We ran transition-state theory on optB88-vdW//r2SCAN+rVV10 on the reaction [C4H9O3P]H* + HfCl4 → [C4H9O3P]HfCl3* + HCl at a full inhibitor layer of butylphosphonic acid (bound by BuPO3H2 + OH* → PC4H10O3* + H2O; 0.7 per nm²) on SiOCH model surface of methylated a-SiO2 (2.8 Si-CH3/nm², 1.4 OH/nm²) (1.45 nm² cell, gas at 10 Pa) (remark: not checked against measurements; a chelated product may be lower; no saddle was found; one patch of a glass that a learned potential made; the products lie above the transition state; the slab may have a lower form; with estimated vibrations) and found that its log10 of the net rate per site in s⁻¹, ignoring competing reactions (150 °C) is 1.8, its log10 of the net rate per site in s⁻¹, ignoring competing reactions (250 °C) is 4.0 and its log10 of the net rate per site in s⁻¹, ignoring competing reactions (350 °C) is 4.1. We ran transition-state theory on rev-vdW-DF2//r2SCAN+rVV10 on the reaction MoCp2H2 → MoC10H10* + H* + H* (in which further bonds part too; MoCp2H2 = bis(cyclopentadienyl)dihydridomolybdenum) on bare (110) face of tungsten (1.13 nm² cell, gas at 10 Pa) (remark: this method missed its lab check on sticking probabilities; assumes that the H is carried off; no saddle was found; other bonds change too; the adsorbed molecule has a nearly broken bond; the path is probably at a poor site; with estimated vibrations) and found that its log10 of the net rate per site in s⁻¹, ignoring competing reactions (150 °C) is 2.4, its log10 of the net rate per site in s⁻¹, ignoring competing reactions (250 °C) is 4.0, its log10 of the net rate per site in s⁻¹, ignoring competing reactions (350 °C) is 4.1 and its log10 of the net rate per site in s⁻¹, ignoring competing reactions (450 °C) is 4.1. When the reaction O-H* + HfCp(NMe2)3 → O-Hf(C5H5)(NMe2)2* + HNMe2 (HfCp(NMe2)3 = (cyclopentadienyl)tris(dimethylamido)hafnium) at a full inhibitor layer of butanethiol (bound by BuSH + OH* → C4H9S* + H2O; 3.3 per nm²) on a-HfO2 (6.7 OH/nm²) (1.19 nm² cell, gas at 10 Pa) is calculated with transition-state theory on optB88-vdW//r2SCAN+rVV10 (remark: not checked against measurements; one patch of a glass that a learned potential made; with estimated vibrations), the log10 of the net rate per site in s⁻¹, ignoring competing reactions (150 °C) is -8.8, the log10 of the net rate per site in s⁻¹, ignoring competing reactions (250 °C) is -7.8 and the log10 of the net rate per site in s⁻¹, ignoring competing reactions (350 °C) is -7.7. We ran transition-state theory on rev-vdW-DF2//r2SCAN+rVV10 on the reaction aniline → NHPh* + H* (by N-H scission) on cobalt (0001) with 100% of its fcc hollows filled by adsorbed H (0.84 nm² cell, gas at 10 Pa) (remark: this method missed its lab check on sticking probabilities; assumes that the H is carried off) and found that its log10 of the net rate per site in s⁻¹, ignoring competing reactions (150 °C) is -16.0, its log10 of the net rate per site in s⁻¹, ignoring competing reactions (250 °C) is -13.0, its log10 of the net rate per site in s⁻¹, ignoring competing reactions (350 °C) is -10.9 and its log10 of the net rate per site in s⁻¹, ignoring competing reactions (450 °C) is -9.4.